r²SCAN+rVV10 predicts that the H-covered 4H-SiC(0001) face (H:Si = 1:1 in the top layer) after 3.1 H per nm² are replaced by I (0.98 nm² cell) (remark: on the hexagonally stacked one of this polytype's two terraces) has a back-bond scission count per cell of 0.

r²SCAN+rVV10 gives a rearranged form of hydroxylated tetragonal SrTiO3(001), SrO-ended, with OH that bridge two Sr and lattice OH, after replacing 3.3 OH per nm² by Br (1.21 nm² cell) a back-bond scission count per cell of 0.

r²SCAN+rVV10 gives restructured fluorinated hexagonal La<sub>2</sub>O<sub>3</sub>(0001) bearing F, with 0.8 HF nm⁻² adsorbed (1.20 nm² cell) (remark: a rebuilt layer, which a real surface needn't reach) a back-bond scission count per cell of 2.

r²SCAN+rVV10 gives initially bare rutile TiO2(110), after replacing 0.9 O per nm² by S (1.15 nm² cell) (remark: sensitive to the slab's thickness) a back-bond scission count per cell of 0.

r²SCAN+rVV10 predicts that a rearranged form of bare monoclinic ZrO2(001), after adsorbing 0.9 HCl per nm² (1.07 nm² cell) has a back-bond scission count per cell of 0.

r²SCAN+rVV10 predicts that diamond(100)-(2×1) with one H per dimer atom, HCl coverage 3.0 nm⁻² (1.01 nm² cell) (remark: a rebuilt layer, which a real surface needn't reach) has a back-bond scission count per cell of 1.

r²SCAN+rVV10 gives initially bare NbN(100), after replacing 10.3 N per nm² by 3 F each (0.78 nm² cell) (remark: a rebuilt layer, which a real surface needn't reach; the slab may be too thin) a back-bond scission count per cell of 16.

r²SCAN+rVV10 predicts that Si–Co–Si-terminated CoSi<sub>2</sub>(111) dosed from the pristine state to 12.8 adsorbed N per nm² (1.10 nm² cell) (remark: a rebuilt layer, which a real surface needn't reach) has a back-bond scission count per cell of 43.

r²SCAN+rVV10 gives initially clean rutile SnO<sub>2</sub>(110) with 3.1 adsorbed HBr molecules per nm² (1.29 nm² cell) (remark: sensitive to the slab's thickness) a back-bond scission count per cell of 0.

r²SCAN+rVV10 gives initially bare Pd(111), after adsorbing 3.8 Cl per nm² (0.79 nm² cell) (remark: its electronic state is in doubt; r2SCAN+rVV10's magnetism here may be an artefact) a back-bond scission count per cell of 0.

r²SCAN+rVV10 gives initially clean Rh(100) after adsorption of 10.5 I atoms per nm² (1.15 nm² cell) (remark: a rebuilt layer, which a real surface needn't reach; its electronic state is in doubt; r2SCAN+rVV10's magnetism here may be an artefact) a back-bond scission count per cell of 8.